Computed values

formula, space group, measured, functional, remark, result
Rh₅Pt₂, I4/mmm, -, r2SCAN, "metallic, and in good metals electrons carry most of the heat", "B/G ratio 2.21; longitudinal elastic wave velocity (vl) 5.45 km/s; vt 2.89 km/s; average elastic wave velocity vm 3.23 km/s; Debye characteristic temperature 397 K; κL,min 1.1 W/m·K"
Na2Hg2OsO6, C2/m, -, r2SCAN, -, electron occupation of the 5d subshell per mercury atom 9.6; DOS-weighted average of E − E_VBM over occupied Hg 5d states -7.33 eV; electron occupation of the 5d subshell per osmium atom 5.1; DOS-weighted average of E − E_VBM over occupied Os 5d states -5.00 eV; electron occupation of the 2p subshell per oxygen atom 4.9; DOS-weighted average of E − E_VBM over occupied O 2p states -3.60 eV
SrNi₃, R3̄m, -, r2SCAN, -, R at λ = 450 nm 53 %; R at λ = 550 nm 51 %; R at λ = 633 nm 54 %; R at λ = 650 nm 54 %
Cs₂SnS₁₄, P2₁/c, band gap 2.44 eV, HSE06, -, theoretical Eg 2.43 eV
Ba₃YZr₂O₉, P3̄m1, -, r2SCAN, -, average volume per atom 15.7 Å³ per atom
Sc4Ru2PdZn, R-3m, -, r2SCAN, -, wavelength of the dip in reflectivity 440 nm; reflectivity at the dip wavelength 42 %
Ni₄Ge₃As₉, Cm, -, r2SCAN, -, theoretical Eg 0.00 eV
Cu₄Au₃Zn₄, Immm, -, r2SCAN, -, mean atoms-in-molecules (AIM) charge on Cu 0.03 e; mean atoms-in-molecules (AIM) charge on Au -0.60 e; mean atoms-in-molecules (AIM) charge on Zn 0.42 e
LaAg₅, F4̄3m, -, r2SCAN, -, shear modulus G 23.0 GPa; Young modulus 63.3 GPa; Poisson's ratio (μ) 0.38; mass per unit volume 9.17 g cm⁻³; K 86.0 GPa; universal anisotropy index A^U 0.00
KCeGeSe₄, P2₁, -, r2SCAN+rVV10, -, b-axis electron effective mass 2.0 m0; effective mass of conduction electrons along a direction inclined 8° to the reciprocal lattice vector a* 22 m0; electron effective mass at 8° from the c axis 49 m0
K₂UTe₃O₁₂, R3̄m, -, r2SCAN, -, minimum Te–O interatomic distance 1.93 Å; minimum U–O interatomic distance 2.14 Å; minimum K–O interatomic distance 3.06 Å
IrPd₂In₄, I4/mmm, -, r2SCAN, "metallic, and in good metals electrons carry most of the heat", "B/G ratio 4.08; longitudinal elastic wave velocity (vl) 3.99 km/s; vt 1.72 km/s; average elastic wave velocity vm 1.94 km/s; Debye characteristic temperature 216 K; κL,min 0.58 W/m·K"
BiCuNiO4, Imma, -, r2SCAN+U, -, B0 131 GPa
Ta₆AlGe, Pm3̄, -, r2SCAN, -, lightness (L*) 80; colour parameter a* -3; colour coordinate b* 2; chroma (C*ab) 3
CsAgPaS₃, Cmcm, -, r2SCAN+rVV10, -, mean Bader atomic volume of cesium 36.4 Å^3; mean Bader atomic volume of silver 19.5 Å^3; mean Bader atomic volume of protactinium 20.2 Å^3; mean Bader atomic volume of sulfur 30.0 Å^3
Sn2P, Cmcm, -, r2SCAN, -, ΔEf 0.07 eV atom⁻¹
ordered PbHf₀.₅Ti₀.₅O₃, I4mm, -, r2SCAN, -, conduction-band effective mass 1.10 m0
LaZr₂, Cmcm, -, r2SCAN, -, mean Bader atomic volume of lanthanum 29.6 Å^3; mean Bader atomic volume of zirconium 26.8 Å^3
Ba₂Rh₃AgBi₄, P4̄m2, -, r2SCAN+rVV10, -, minimum Rh–Bi interatomic distance 2.70 Å; minimum Ag–Bi interatomic distance 2.82 Å; minimum Ba–Rh interatomic distance 3.60 Å
Mn₂TiS₄, C2/m, -, r2SCAN, -, mean Bader atomic volume of manganese 11.0 Å^3; mean Bader atomic volume of titanium 9.1 Å^3; mean Bader atomic volume of sulfur 23.7 Å^3
Zr₂FeCo₃, P6₃/mmc, -, r2SCAN, -, net spin moment 0.00 Bohr magnetons per atom
Na₂PtF₆, P321, -, r2SCAN shifted to the HSE06 gap, -, absorption threshold for vertical transitions at α = 1 μm⁻¹ 5.14 eV; theoretical energy difference ΔE (absorption onset minus band gap) 0.10 eV; absorption threshold for vertical transitions at α = 10 μm⁻¹ 7.68 eV; α_dir(589 nm) 0.00 per μm; η_max of an ideal 0.5 μm thick solar cell (direct transitions only) 0.0 %
Ba₃Ga₂Si₂, Immm, -, r2SCAN, -, "electron occupation of the 3p subshell per silicon atom 3.6; silicon 3p band centre (filled states only, Fermi level at zero) -1.80 eV"
Co2HfIn, Fm-3m, -, r2SCAN, -, d(log moment)/d(log volume) 1.45; K 145 GPa